WSiC2 (P3m1) by PET-OMat-S (machine-learned potential) -> elastic constant C44 38.43 GPa, Poisson's ratio (Hill average) 0.352, longitudinal speed of sound in a polycrystal 6.131 km/s, transverse speed of sound in a polycrystal 2.926 km/s, elastic Debye temperature 431.9 K
Cl8Li6Ni (Fm-3m, No. 225) by DFT-PBE -> largest spin moment on one atom 1.471 μB
LaY2ScO6 (R3), +2% uniaxial strain along [11-20] by DFT (LDA) -> calculated smallest direct gap 4.243 eV
GdGe2Ru2 (I4/mmm, No. 139), (001) in-plane biaxial strain of -0.5% by DFT-PBEsol -> strain normal to the (001) plane 0.544 %
Ga3AlP2As2 (Amm2), -1.2% uniaxial strain along [010] by GFN1-xTB (tight binding) -> energy relative to the unstrained cell 0.916 meV/atom, uniaxial stress, positive in tension -1.125 GPa
MgO2Zn (R-3m, No. 166) by DFT (LDA) (remark: doubtful: it includes the strain energy of another functional's geometry) -> energy relative to the C2/m structure 4.55 meV/atom
CdMg2O4Zn (Amm2, No. 38), (001) in-plane biaxial strain of -2.4% by DFT-PBEsol -> energy relative to the unstrained cell 9.040 meV/atom, mean in-plane stress, positive in tension -4.451 GPa
NbSi5VW2 (Cm, No. 8) by DFT (r2SCAN) -> mean distance from the V site to its 10 nearest neighbours 2.675 Å